CsAlGeSi4 in P42/mmc by DFT (r2SCAN) → G-modulus 40 GPa, E 98 GPa
Ti2MoIn in Fm-3m by DFT (r2SCAN) → net spin moment 0.00 μB/atom
ordered BeI1.5Cl0.5 in C2 by r2SCAN+rVV10 → G-modulus 12 GPa, E 28 GPa
K2CuCl4·2H2O in P42/mnm by r2SCAN+rVV10 → ρ_calc 2.52 g/cc, decomposition energy ΔEd (compound minus competing phases) -3 meV atom⁻¹, cohesion energy 3.42 eV/atom [measured: density = 2.392 g/cm³]
Rb2LiLuCl6 in Fm-3m by DFT-PBE → calculated minimum direct band gap 5.27 eV
WBO4 in I41/amd, transition: Néel by r2SCAN linear response, Monte Carlo → AFM transition temperature T_N from linear-response Jij 129 K
uranium borocarbide in Pnma, compare: structure by RPBE → RPBE equilibrium volume 12.02 A^3/atom, E_form (GGA-RPBE) -0.433 eV/atom, maximum atomic moment m_max at the RPBE level 0.36 μB
digallium pentatelluride in I4/m by DFT (r2SCAN) → G-modulus 18 GPa, E 40 GPa